DFT results

Q: What does r2SCAN+rVV10 give for NpRb3S8U3 (space group R-3m, no. 166)?
A: The volume is 29.9 Å³ per atom.